First-principles data

Within optB86b-vdW, cubic antiperovskite Ca3AuN (remark: without LO-TO splitting) is found to have a highest zone-center phonon frequency of 335 cm⁻¹.